First-principles data

GGA-PBEsol gives the band of the rock of CH3 bonded to Si (the highest in wavenumber of 3 such; 3 modes per cell) at the reacting site before the step O-SiMe3* + WF6 → O-WF5* + SiMe3F (earlier: SiMe3(NMe2) binds at O-H and loses NMe2 as HNMe2) on (101)-oriented alpha-cristobalite SiO2 with 4.9 Q3 Si-OH surface sites per nm² (lateral cell size 1.6 nm²) (remark: not checked against measurements; rough, from few k-points) an in-plane infrared intensity Ix + Iy per cell of 390 km/mol.
r2SCAN+rVV10 predicts that the band of the torsion of NH2 bonded to Mo (one mode per cell) at the reacting site after the step N-MoCl4* + NH3 → N-MoCl3(NH2)* + HCl (earlier: MoCl5 binds at N-H and loses Cl as HCl; one surface proton had also moved) on β-Si3N4(0001) (NH2: 6.0 nm⁻², NH: 6.0 nm⁻²) (lateral cell size 1.5 nm²) (remark: not checked against measurements; the product may have lower forms; less sure, as it couples to atoms that were held) has an IR intensity per cell from the dynamic dipole normal to the surface of 1.2 km/mol.